Simulation summary

Formula & Space group & Functional & Formation energy [eV/atom] \\
\hline
Pd$_{2}$Pt$_{2}$Cu & No. 166 & r²SCAN & -0.04 \\
Ca$_{2}$NiSi$_{3}$ & No. 69 & r²SCAN & -0.60 \\